Calculated properties

1. TaMo2 (1 1 0) surface in P4/mmm, 9.0 Å thick layer: r2SCAN mean NN distance 2.685 angstrom, film thickness (nucleus to nucleus) 6.770 angstrom, separation of the closest pair of atoms 2.624 angstrom
2. CsHgBrI2 (0 1 0) surface in P21/m, 10.1 Å thick layer: r2SCAN mean NN distance 2.866 angstrom, film thickness (nucleus to nucleus) 7.237 angstrom, separation of the closest pair of atoms 2.594 angstrom
3. V3Mo3Sb2 (10-10) surface in R32, 6.1 Å thick layer: r2SCAN mean NN distance 2.438 angstrom, film thickness (nucleus to nucleus) 4.787 angstrom, separation of the closest pair of atoms 2.268 angstrom
4. YbPd2Si in Pnma, (010) surface, 10.3 Å film: r2SCAN mean NN distance 2.530 angstrom, film thickness (nucleus to nucleus) 9.388 angstrom, separation of the closest pair of atoms 2.377 angstrom
5. Ca2PbI6 in P-31m, sheet, 1 layer: HSE06+D3 mean NN distance 3.160 angstrom, vertical height h between the lowest and highest atoms 3.567 angstrom, a-axis lattice constant 7.896 angstrom
6. Co3Cu4 (0 1 0) surface in Imm2, 8.9 Å thick layer: r2SCAN mean NN distance 2.452 angstrom, film thickness (nucleus to nucleus) 7.292 angstrom, separation of the closest pair of atoms 2.404 angstrom
7. Y3Ni2CuAl3 (10-10) surface in P-62m, 18.1 Å thick layer: r2SCAN mean NN distance 2.666 angstrom, film thickness (nucleus to nucleus) 16.75 angstrom, separation of the closest pair of atoms 2.512 angstrom
8. ScVO4 in P2/c, (010) surface, 5.2 Å film: r2SCAN mean NN distance 1.787 angstrom, film thickness (nucleus to nucleus) 4.359 angstrom, separation of the closest pair of atoms 1.673 angstrom
9. HfWS4 (1 0 0) surface in P21, 16.9 Å thick layer: PBEsol mean NN distance 2.420 angstrom, film thickness (nucleus to nucleus) 16.72 angstrom, separation of the closest pair of atoms 2.277 angstrom
10. Mo2ReS5Te in Cm, sheet, 1 layer: r2SCAN+D3(BJ) mean NN distance 2.412 angstrom, vertical height h between the lowest and highest atoms 3.454 angstrom, a-axis lattice constant 3.213 angstrom, unit-cell edge length b 17.02 angstrom
11. PtCuAl in F-43m, (110) surface, 4.1 Å film: r2SCAN mean NN distance 2.442 angstrom, film thickness (nucleus to nucleus) 2.187 angstrom, separation of the closest pair of atoms 2.399 angstrom
12. HfPtAl in P-62m, (10-10) surface, 12.3 Å film: r2SCAN mean NN distance 2.630 angstrom, film thickness (nucleus to nucleus) 10.60 angstrom, separation of the closest pair of atoms 2.548 angstrom
13. KLiS (11-20) surface in P63/mmc, 8.3 Å thick layer: HSE06 mean NN distance 2.532 angstrom, film thickness (nucleus to nucleus) 6.534 angstrom, separation of the closest pair of atoms 2.199 angstrom
14. CaY2Te3 (11-20) surface in P-3m1, 10.9 Å thick layer: r2SCAN mean NN distance 3.016 angstrom, film thickness (nucleus to nucleus) 9.108 angstrom, separation of the closest pair of atoms 2.888 angstrom
15. Ni3Sb (1 1 1) surface in Pm-3m, 4.2 Å thick layer: r2SCAN mean NN distance 2.479 angstrom, film thickness (nucleus to nucleus) 2.533 angstrom, separation of the closest pair of atoms 2.428 angstrom
16. HfTi2Si2 (1 0 1) surface in P4/mbm, 9.0 Å thick layer: r2SCAN mean NN distance 2.540 angstrom, film thickness (nucleus to nucleus) 8.225 angstrom, separation of the closest pair of atoms 2.387 angstrom
17. Sc2N in I41/amd, (001) surface, 4.7 Å film: r2SCAN mean NN distance 2.157 angstrom, film thickness (nucleus to nucleus) 2.557 angstrom, separation of the closest pair of atoms 2.117 angstrom
18. SrHfSb2 (11-20) surface in R-3m, 4.2 Å thick layer: r2SCAN mean NN distance 2.925 angstrom, film thickness (nucleus to nucleus) 2.575 angstrom, separation of the closest pair of atoms 2.797 angstrom
19. ordered GeSe0.25Te0.75 (0 1 0) surface in P2/c, 16.5 Å thick layer: r2SCAN mean NN distance 2.702 angstrom, film thickness (nucleus to nucleus) 15.49 angstrom, separation of the closest pair of atoms 2.570 angstrom
20. triiron aluminide (Fe3Al), (10-10) surface slab, ~9 Å thick ({10-10} of the parent hexagonal lattice), outermost Fe replaced by Ru: PBEsol mean NN distance 2.479 angstrom, vertical height h between the lowest and highest atoms 7.508 angstrom, minimum distance d_min from a substitution site to any atom in the rest of the slab 2.460 angstrom
21. Ir3RhCo4 (11-20) surface in R3m, 5.3 Å thick layer: r2SCAN mean NN distance 2.416 angstrom, film thickness (nucleus to nucleus) 4.111 angstrom, separation of the closest pair of atoms 2.301 angstrom
22. Ni3Cu4 (1 0 0) surface in C2/m, 12.3 Å thick layer: PBEsol mean NN distance 2.434 angstrom, film thickness (nucleus to nucleus) 11.55 angstrom, separation of the closest pair of atoms 2.385 angstrom
23. LaCu3P2 (1 0 0) surface in C2/m, 6.6 Å thick layer: PBEsol mean NN distance 2.401 angstrom, film thickness (nucleus to nucleus) 4.695 angstrom, separation of the closest pair of atoms 2.255 angstrom
24. lithium azide (LiN3) in R-3m, (11-20) surface plane, 6.5 Å thick layer: r2SCAN mean NN distance 1.394 angstrom, film thickness (nucleus to nucleus) 5.135 angstrom, separation of the closest pair of atoms 1.175 angstrom
25. Sr3Al2Sn2 (1 0 0) surface in Immm, 4.5 Å thick layer: r2SCAN mean NN distance 2.927 angstrom, film thickness (nucleus to nucleus) 2.941 angstrom, separation of the closest pair of atoms 2.531 angstrom
26. NbWO5 in P4/nmm: r2SCAN (remark: doubtful) mean NN distance 1.808 angstrom, a-axis lattice constant 7.039 angstrom, c-axis length 4.001 angstrom, mean bond length at the W site for 4-fold coordination 1.805 angstrom
27. Ca3Pd, (010) surface slab, approximately 10 Å thick, with Sr on the outermost Ca sites: PBEsol mean NN distance 2.938 angstrom, vertical height h between the lowest and highest atoms 8.565 angstrom, minimum distance d_min from a substitution site to any atom in the rest of the slab 3.047 angstrom
28. YLuO3 in R-3, (0001) surface, 9.9 Å film: HSE06 mean NN distance 2.152 angstrom, film thickness (nucleus to nucleus) 8.510 angstrom, separation of the closest pair of atoms 2.057 angstrom
29. MgAu4Zn2Al (10-10) surface in R-3m, 3.9 Å thick layer: r2SCAN mean NN distance 2.652 angstrom, film thickness (nucleus to nucleus) 3.251 angstrom, separation of the closest pair of atoms 2.533 angstrom
30. CrMnCoSi in F-43m, (110) surface, 7.9 Å film: PBEsol (remark: doubtful) mean NN distance 2.387 angstrom, film thickness (nucleus to nucleus) 6.092 angstrom, separation of the closest pair of atoms 2.344 angstrom
31. CdZn2Se3 (0 1 0) surface in Cc, 12.3 Å thick layer: HSE06 mean NN distance 2.464 angstrom, film thickness (nucleus to nucleus) 10.65 angstrom, separation of the closest pair of atoms 2.390 angstrom
32. β-platinum dioxide (1 1 0) surface in Pnnm, 6.4 Å thick layer: r2SCAN mean NN distance 2.003 angstrom, film thickness (nucleus to nucleus) 5.655 angstrom, separation of the closest pair of atoms 1.986 angstrom